First-principles data

| crystal | system | theory | remark | E_B(C 1s) (adsorbate-free surface E_vac = 0, calibrated to one experimental line) [eV] |
|---|---|---|---|---|
| dehydrated amorphous SiO2 with strained, exposed Si sites and 1.4 free OH/nm² | C atom (bonded to 3 C and Hf; one of 2 alike) of intact adsorbed Hf(MeCp)2Me(OMe), at a coverage of 0.69/nm² | PBEsol ΔSCF on r²SCAN+rVV10 geometries | its lab check passed, but had no case like this; one small patch, and a learned potential made the glass; the surface is metastable, as it has a lower form | 289.84 |